rhombohedral La₃S₈Tl₃U in R3̄m by r2SCAN+rVV10 -> average Bader volume per Tl atom 32.2 Å³, average Bader volume per La atom 21.5 Å³, average Bader volume per U atom 19.8 Å³, average Bader volume per S atom 32.4 Å³
Eu2Sn3O8 in C2/m by r2SCAN -> ΔE<sub>f</sub> -2.3 eV atom⁻¹